Calculated properties

- orthorhombic LaLuTe3 (Fddd): r²SCAN+rVV10 volume 36.0 Å³/atom
- tetragonal BeGa2Te4 (I-4), (102)-oriented surface, against: TiO2: r²SCAN+rVV10 semilocal ionisation energy 5.37 eV, semilocal electron affinity 4.21 eV